Simulation summary

rigid-ion Morse (force field) gives Zn2SnGeO6 [R3] (-1.5% uniaxial strain along [0001]) an atomic volume of 10.1 Å^3/atom.
DFT (PBEsol) gives rhombohedral ordered Mg0.5Hg0.5Te [R-3m, no. 166] an atomic volume of 26.8 Å^3/atom.